- NO adsorbed on Co/Si-terminated CoSi2(110), slab cell with a surface area of 1.21 nm²: harmonic free energies on r2SCAN+rVV10//rev-vdW-DF2 (remark: not checked against measurements; rough, and ignores reactions; a lower bound, as no denser layer was counted) equilibrium surface density of the adlayer, 200 °C, 10 Pa NO 9.9 per nm², equilibrium surface density of the adlayer, 300 °C, 10 Pa NO 9.9 per nm², equilibrium surface density of the adlayer, 400 °C, 10 Pa NO 9.9 per nm²
- O/HfN(100) adlayer system with atomic O on the mixed Hf/N termination, slab cell with a surface area of 1.03 nm²: harmonic free energies on optB88-vdW//rev-vdW-DF2 (remark: not checked against measurements; rough, and ignores reactions; a lower bound, as no denser layer was counted) equilibrium surface density of the adlayer, 200 °C, 10 Pa O2 6.8 per nm², equilibrium surface density of the adlayer, 300 °C, 10 Pa O2 6.8 per nm², equilibrium surface density of the adlayer, 400 °C, 10 Pa O2 6.8 per nm²